DFT results

Compound; Space group; System; Method; Remark; Result
β-Si3N4; -; Ag_Si, charge 0, spin 3/2, about Cs symmetry, nucleus: N with 2 Si at 1.67 to 1.68 Å and 1 Ag at 2.01 Å, 3.35 Å from the atom with the most spin, mean of 2 alike; r2SCAN on HSE06 geometries; -; "¹⁴N NQCC -1.96 MHz; atomic spin population (Voronoi partitioning) 0.298 electrons"
monoclinic ZrO2; -; (Cl_O + N_O) complex, charge -1, spin 1/2, on the O site with 4 Zr at a mean 2.21 Å and the O site with 3 Zr at a mean 2.09 Å, about C1 symmetry, nucleus: N with 4 Zr at 2.13 to 2.24 Å, part of the defect, 4.81 Å from the atom with the most spin; r2SCAN on HSE06 geometries; -; "¹⁴N NQCC -0.77 MHz; atomic spin population (Voronoi partitioning) 0.000 electrons"
AlN; -; (Si_Al + Vac_N) complex, charge +1, spin 1/2, about Cs symmetry, nucleus: N with 4 Al at 1.88 to 1.90 Å, 4.88 Å from the atom with the most spin, mean of 2 alike; r2SCAN on HSE06 geometries; -; "¹⁴N NQCC 0.13 MHz; atomic spin population (Voronoi partitioning) 0.043 electrons"
3C-SiC; F-43m; B on C's site next to N on C's site, 3C polytype, charge +1, spin 1/2, about Cs symmetry, nucleus: N with 4 Si at 1.88 to 1.92 Å, part of the defect, 3.11 Å from the atom with the most spin; r2SCAN on HSE06 geometries; -; "¹⁴N NQCC -0.35 MHz; atomic spin population (Voronoi partitioning) -0.001 electrons"
h-BN; P63/mmc; B on N's site next to Si on B's site, at the measured lattice, charge 0, spin 1/2, about Cs symmetry, nucleus: N with 3 B at 1.43 to 1.46 Å, 2.54 Å from the atom with the most spin, mean of 2 alike; r2SCAN on HSE06 geometries; the sign means little, as η is near 1; ¹⁴N NQCC 0.58 MHz
MgO; -; (N_O + Vac_Mg) complex, charge +1, spin 1, about Cs symmetry, nucleus: N with 1 O at 1.30 Å and 1 Mg at 2.17 Å, part of the defect and with the most spin; r2SCAN on HSE06 geometries; -; "¹⁴N NQCC 2.84 MHz; atomic spin population (Voronoi partitioning) 1.369 electrons"